Calculations on an O atom (bonded to 2 In and 1 Ga; 2.82 Å from the defect) at an O vacancy holding one H (charge +1; as H on metal; the missing O was bonded to 2 In, 1 Ga and 1 Zn; nearest metals In at 2.0 Å, Zn at 2.1 Å, In at 2.4 Å, Ga at 3.0 Å and Ga at 3.3 Å) in amorphous multicomponent oxide with In, Ga and Zn cations in a mole ratio of 1:3:2 with DFT (r2SCAN) (remark: such values missed their lab check; a learned potential made the glass) yield a quadrupole coupling C_Q of ¹⁷O of 5.13 MHz and a field-gradient asymmetry η of 0.78.
With r2SCAN with semicore states, we obtain for an O atom (bonded to 4 In at 2.07 to 2.60 Å) in amorphous In₂O₃ (non-defective cell, melt-quench realization 5) (remark: such values missed their lab check; a learned potential made the glass) a quadrupole coupling C_Q of ¹⁷O of -2.33 MHz.
Calculations on an O atom (bonded to 4 In; 2.98 Å from the defect) at an O vacancy holding one H (charge +1; as H on metal; the missing O was bonded to 4 In; nearest metals In at 2.2 Å, In at 2.4 Å, In at 2.6 Å, In at 2.7 Å and Ga at 2.9 Å) in In-Ga-O in the amorphous phase (In:Ga at. ratio 3:1) with HSE06 on r2SCAN geometries (remark: such values missed their lab check; a learned potential made the glass) yield a quadrupole coupling C_Q of ¹⁷O of 2.61 MHz.
Calculations on an O atom (bonded to 3 In and 1 Zn; 3.12 Å from the defect) at interstitial H (charge -1; as a hydroxyl; nearest metals Zn at 2.3 Å, In at 2.6 Å, Ga at 2.8 Å, In at 2.9 Å and Zn at 3.0 Å) in amorphous multicomponent oxide with In, Ga and Zn cations in a mole ratio of 5:1:3 with HSE06 on r2SCAN geometries (remark: such values missed their lab check; a learned potential made the glass; it may ionize in a larger cell; metals trap two of the electrons, and in HSE06 such forms are almost never as stable as charge +1) yield a quadrupole coupling C_Q of ¹⁷O of -2.11 MHz.
With r2SCAN with semicore states, we obtain for an O atom (bonded to 1 In, 1 Ga and 1 Zn at 1.82 to 2.21 Å) in amorphous In-Ga-Zn oxide (In:Ga:Zn = 3:1:1) (defect-free, quenched sample 7) (remark: such values missed their lab check; a learned potential made the glass) a quadrupole coupling C_Q of ¹⁷O of -4.55 MHz.
With LAK on r2SCAN geometries, we obtain for an O atom (bonded to 2 Ga and 1 Zn at 1.83 to 1.90 Å) in amorphous Ga-Zn oxide (Ga:Zn = 2:1) (defect-free, quenched sample 4) (remark: such values missed their lab check; a learned potential made the glass) a quadrupole coupling C_Q of ¹⁷O of 4.50 MHz.
With LAK on r2SCAN geometries, we obtain for an O atom (bonded to 1 In and 2 Ga; 2.68 Å from the defect) at an O vacancy (charge +2; the missing O was bonded to 1 In and 2 Ga; nearest metals In at 2.0 Å, Ga at 2.3 Å, Ga at 2.5 Å, Ga at 3.5 Å and Ga at 3.7 Å) in amorphous multicomponent oxide with In, Ga and Zn cations in a mole ratio of 2:3:1 (remark: such values missed their lab check; a learned potential made the glass; includes a lasting rearrangement of the glass) a quadrupole coupling C_Q of ¹⁷O of 3.26 MHz.
Calculations on an O atom (bonded to 2 In and 1 Ga; 3.75 Å from the defect) at an O vacancy holding one H (charge -1; as H on metal; the missing O was bonded to 3 In; nearest metals In at 1.7 Å, In at 1.8 Å, In at 2.2 Å, Zn at 3.1 Å and In at 3.2 Å) in amorphous InGaZnO4 with DFT (r2SCAN) (remark: such values missed their lab check; a learned potential made the glass; it may ionize in a larger cell; metals trap two of the electrons, and in HSE06 such forms are almost never as stable as charge +1) yield a quadrupole coupling C_Q of ¹⁷O of 5.87 MHz and a field-gradient asymmetry η of 0.66.